Computed values

When VRhIr intermetallic (space group Cmcm) is calculated with r2SCAN, the nearest neighbours (Rh–Rh) is 2.62 Å and the nearest neighbours (V–Ir) is 2.64 Å.
We ran r2SCAN on LaAuO (lanthanum gold oxide) (space group R-3m) and found that its nearest neighbours (La–O) is 2.40 Å and its nearest neighbours (Au–Au) is 2.78 Å.
When CaLaAl (space group P63/mmc) is calculated with r2SCAN, the nearest neighbours (La–Al) is 3.16 Å and the nearest neighbours (Ca–Ca) is 3.49 Å.
We ran r2SCAN+rVV10 on C19H10AuClF4NPS (space group P-1) and found that its nearest neighbours (Au–P) is 2.22 Å and its nearest neighbours (Au–Cl) is 2.29 Å.
When C34H35N3O2 (space group P1) is calculated with r2SCAN+rVV10, the nearest neighbours (H–N) is 1.01 Å, the nearest neighbours (C–H) is 1.08 Å, the nearest neighbours (C–O) is 1.22 Å, the nearest neighbours (C–N) is 1.34 Å and the nearest neighbours (C–C) is 1.37 Å.
When Y8Si5As (space group I-4) is calculated with r2SCAN, the nearest neighbours (Y–Si) is 2.87 Å and the nearest neighbours (Y–As) is 2.89 Å.
We ran r2SCAN+rVV10 on RbNiThS3 (space group Cmcm) and found that its nearest neighbours (Ni–S) is 2.31 Å, its nearest neighbours (Th–S) is 2.76 Å and its nearest neighbours (Rb–S) is 3.35 Å.
We ran r2SCAN on Ca3ScSe4 (calcium scandium selenide) (space group Cmmm) and found that its nearest neighbours (Sc–Se) is 2.81 Å and its nearest neighbours (Ca–Se) is 2.90 Å.
When La2Co3Al9 (space group C2/c) is calculated with r2SCAN, the nearest neighbours (Co–Al) is 2.54 Å and the nearest neighbours (La–Al) is 3.01 Å.
When Rh5Mg2SiP2 (space group P4/mbm) is calculated with r2SCAN, the nearest neighbours (Rh–P) is 2.32 Å, the nearest neighbours (Mg–P) is 2.59 Å and the nearest neighbours (Rh–Si) is 2.61 Å.
When CaNiFeO9P2 (space group Pnma) is calculated with r2SCAN+U, the nearest neighbours (P–O) is 1.52 Å, the nearest neighbours (Fe–O) is 1.75 Å, the nearest neighbours (Ni–O) is 2.02 Å and the nearest neighbours (Ca–O) is 2.29 Å.
When Rb2ZrIBr5 (space group I4mm) is calculated with r2SCAN+rVV10, the nearest neighbours (Zr–Br) is 2.62 Å, the nearest neighbours (Zr–I) is 2.88 Å and the nearest neighbours (Rb–Br) is 3.78 Å.
We ran r2SCAN+U on CuSmCaO3Cl (space group P4/nmm) and found that its nearest neighbours (Cu–O) is 1.95 Å, its nearest neighbours (Sm–O) is 2.29 Å, its nearest neighbours (Ca–O) is 2.47 Å and its nearest neighbours (Cu–Cl) is 2.71 Å.
When NbSi (niobium silicide) (space group P2_12_12_1) is calculated with r2SCAN, the nearest neighbours (Si–Si) is 2.45 Å and the nearest neighbours (Nb–Si) is 2.55 Å.
When Sc2Hf2Ir3 intermetallic (space group R-3m) is calculated with r2SCAN, the nearest neighbours (Hf–Ir) is 2.72 Å and the nearest neighbours (Sc–Ir) is 2.80 Å.
When Y3Pd5Cu2 intermetallic (space group P4/mbm) is calculated with r2SCAN, the nearest neighbours (Pd–Cu) is 2.53 Å, the nearest neighbours (Y–Cu) is 2.82 Å and the nearest neighbours (Y–Pd) is 2.92 Å.
We ran r2SCAN on SrMg4 intermetallic (space group I4/m) and found that its nearest neighbours (Mg–Mg) is 2.88 Å and its nearest neighbours (Sr–Mg) is 3.47 Å.
We ran r2SCAN on CaCuAgSn2 (space group I-4m2) and found that its nearest neighbours (Ag–Sn) is 2.68 Å, its nearest neighbours (Cu–Sn) is 2.68 Å and its nearest neighbours (Ca–Sn) is 3.46 Å.
When PdSnTe (palladium tin telluride) (space group P2_13) is calculated with r2SCAN, the nearest neighbours (Pd–Sn) is 2.71 Å and the nearest neighbours (Pd–Te) is 2.73 Å.
We ran r2SCAN on SnNbP3O12 (space group R3c) and found that its nearest neighbours (P–O) is 1.51 Å, its nearest neighbours (Nb–O) is 1.94 Å and its nearest neighbours (Sn–O) is 2.01 Å.
When Ba5CaAg4 intermetallic (space group C2/m) is calculated with r2SCAN, the nearest neighbours (Ag–Ag) is 2.99 Å, the nearest neighbours (Ca–Ag) is 3.02 Å and the nearest neighbours (Ba–Ag) is 3.37 Å.
When Zr3V2Ge3 (zirconium vanadium germanide) (space group P6_3/mcm) is calculated with r2SCAN, the nearest neighbours (V–V) is 2.65 Å and the nearest neighbours (Zr–Ge) is 2.71 Å.
We ran r2SCAN on Ti3InN (space group Cmcm) and found that its nearest neighbours (Ti–N) is 2.05 Å and its nearest neighbours (Ti–In) is 2.83 Å.
We ran r2SCAN on KTl2NpF8 (potassium thallium neptunium fluoride) (space group I-4m2) and found that its nearest neighbours (Np–F) is 2.20 Å, its nearest neighbours (K–F) is 2.74 Å and its nearest neighbours (Tl–F) is 2.77 Å.
When V2CrGe6 (vanadium chromium germanide) (space group C222) is calculated with r2SCAN, the nearest neighbours (V–Ge) is 2.58 Å, the nearest neighbours (Ge–Ge) is 2.60 Å and the nearest neighbours (Cr–Ge) is 2.62 Å.
We ran r2SCAN on TaTc intermetallic (space group Pm-3m) and found that its nearest neighbours (Ta–Tc) is 2.75 Å.
We ran r2SCAN+U on Cs3Mo6O2(PO4)2(P2O7)4 (space group P-1) and found that its nearest neighbours (P–O) is 1.50 Å, its nearest neighbours (Mo–O) is 1.85 Å and its nearest neighbours (Cs–O) is 2.97 Å.
We ran r2SCAN on Ti2NiRhSb2 (titanium nickel rhodium antimonide) (space group R3m) and found that its nearest neighbours (Ti–Ni) is 2.54 Å, its nearest neighbours (Ni–Sb) is 2.57 Å and its nearest neighbours (Ti–Rh) is 2.60 Å.
We ran r2SCAN on Hf2TiB2 (hafnium titanium boride) (space group Immm) and found that its nearest neighbours (B–B) is 1.84 Å, its nearest neighbours (Ti–B) is 2.33 Å and its nearest neighbours (Hf–B) is 2.50 Å.
We ran r2SCAN on Dy4NiGa12 intermetallic (space group Im-3m) and found that its nearest neighbours (Ni–Ga) is 2.45 Å, its nearest neighbours (Ga–Ga) is 2.79 Å and its nearest neighbours (Dy–Ga) is 3.00 Å.
We ran r2SCAN on ScYGeO5 (space group C2/c) and found that its nearest neighbours (Ge–O) is 1.75 Å, its nearest neighbours (Sc–O) is 1.99 Å and its nearest neighbours (Y–O) is 2.11 Å.
We ran r2SCAN on Mg8Ag2In intermetallic (space group C2/m) and found that its nearest neighbours (Mg–Ag) is 2.70 Å and its nearest neighbours (Mg–In) is 2.96 Å.